crystal	space group	system	method	remark	surface energy [J/m²]
trigonal Al3GaN2P2(11-20) slab	P3m1	5.2 Å thick	HISS	doubtful: it includes the strain energy of another functional's geometry	0.83
Fr2KAlCl6	Fm-3m	(110) surface, 7.5 Å film	PET-MAD-S 1.6 (machine-learned potential)	-	0.23